{"compound": "Gd₄Hf₂NiO₁₂", "space_group": "P1̄, triclinic", "method": "DFT (r2SCAN)", "density [g/cm³]": 8.51, "formation energy ΔEcp relative to the most competing phases [meV/atom]": 66, "E_coh per atom [eV/atom]": 6.83}